Computed values

According to r²SCAN, the point defect Y_Ga in hexagonal gallium nitride has a closest yttrium–nitrogen distance, charge state 0 of 2.17 Å and an off-centre displacement of the Y atom at charge 0 of 0.04 Å.